Simulation summary

Q: What does HISS give for a Ga vacancy near the interface of Al2O3 on GaN(0001) (6.1 Å into the GaN from interface 1, the Ga face, (0001), of GaN against Al2O3, at a site bonded to 4 N) (remark: one site in one model; a metastable level in HSE06; a broken-symmetry spin state; the same calculation in HSE06 missed its lab check)?
A: The transition level above valence band of GaN (+1/0) is 1.44 eV.

Q: What does HISS give for an N vacancy near the interface of a SiO2 layer on the polar faces of GaN (3.9 Å into the GaN from interface 1, the Ga face, (0001), of GaN against SiO2, at a site bonded to 4 Ga) (remark: one site in one model; not converged with the cell's size; the same calculation in HSE06 missed its lab check)?
A: The transition level above valence band of GaN (+3/+1) is 0.90 eV.